Computed values

Within LAK on r2SCAN geometries, an O atom (neighbours In at 2.16 Å (which has 5 O), In at 2.27 Å (5 O), In at 2.29 Å (6 O), In at 2.38 Å (6 O); 2.02 Å from the defect) at an O vacancy (charge +2; the missing O was bonded to 3 In and 1 Ga; nearest metals In at 2.0 Å, In at 2.4 Å, In at 2.7 Å, Ga at 2.9 Å and In at 3.2 Å) in amorphous InGaZnO_x (In/Ga/Zn molar ratio 4/2/3) (remark: such values missed their lab check; a learned potential made the glass) is found to have a quadrupole coupling C_Q of ¹⁷O of 1.38 MHz and a field-gradient asymmetry η of 0.06. The reaction O-H* + HfCp(NMe2)3 → O-Hf(C5H5)(NMe2)2* + HNMe2 (HfCp(NMe2)3 = (cyclopentadienyl)tris(dimethylamido)hafnium) at a full inhibitor layer of butylphosphonic acid (bound by BuPO3H2 + OH* → PC4H10O3* + H2O; 3.4 per nm²), less one molecule per cell, on amorphous SiO2 with 4.1 OH per nm² (1.45 nm² cell) was studied in HSE06-D3(BJ)//r2SCAN+rVV10 (remark: not checked against measurements; a spectator ligand has slipped on or left its metal; one patch of a glass that a learned potential made; the slab has a lower form), where its transition-state energy (relative to the separated reactants) equals 0.13 eV, its activation barrier (from the adsorbed state) equals 1.23 eV, its shift of the transition-state energy by the inhibitor (inhibited less uninhibited surface, each at its best site) equals 1.80 eV, its reaction energy (from the separated reactants to the adsorbed products) equals -0.20 eV and its reaction energy (from the separated reactants to the separated products) equals -0.37 eV. An O atom (bonded to 1 Ga and 2 Zn; 3.73 Å from the defect) at interstitial H (charge +1; as a hydroxyl; nearest metals Ga at 2.4 Å, Zn at 2.6 Å, Ga at 2.6 Å, Ga at 3.1 Å and Zn at 3.1 Å) in amorphous InGaZnO4 was studied in r²SCAN (remark: such values missed their lab check; a learned potential made the glass), where its quadrupole coupling C_Q of ¹⁷O equals 4.65 MHz and its field-gradient asymmetry η equals 0.48. Within transition-state theory on HSE06-D3(BJ)//r2SCAN+rVV10, the reaction N-AlMe(OiPr)* + NH3 → N-Al(NH2)(OiPr)* + CH4 (co-reactant's ligand exchange; following N-H* + AlMe2(OiPr) → N-AlMe(OiPr)* + CH4; the grafted Al is bonded to one N and two NH2 of the surface) on beta-Si3N4 (0001) surface, 6.0 NH2/nm² + 6.0 NH/nm² (in-plane supercell area 1.50 nm²) (remark: r2SCAN+rVV10 missed its lab check on barriers; a lower path may exist) is found to have a log10 of the rate of crossing the barrier in s⁻¹ (from the gas at 1 Torr, per free site, 100 °C) of -6.7, a log10 of the rate of crossing the barrier in s⁻¹ (from the gas at 1 Torr, per free site, 200 °C) of -4.6, a log10 of the rate of crossing the barrier in s⁻¹ (from the gas at 1 Torr, per free site, 300 °C) of -3.2, a log10 of the rate of crossing the barrier in s⁻¹ (from the gas at 1 Torr, per free site, 400 °C) of -2.2, a log10 of the rate constant of crossing the barrier in s⁻¹ (from the adsorbed state, 100 °C) of -1.3 and a log10 of the rate constant of crossing the barrier in s⁻¹ (from the adsorbed state, 200 °C) of 1.6.